Calculated properties

Calculations on the neutral chlorine self-interstitial in haydeeite (MgH6Cu3O6Cl2) (relative to the pure elements, supercell of 36 atoms) with HSE (remark: doubtful: it includes the strain energy of another functional's geometry) yield a defect formation energy of 2.17 eV. With BEEF-vdW, we obtain for a neutral tantalum vacancy (site 2 of 2) in HfTaNbN3 [#156] (relative to the pure elements, supercell of 48 atoms) (remark: doubtful: it includes the strain energy of another functional's geometry) a defect formation energy of 1.64 eV.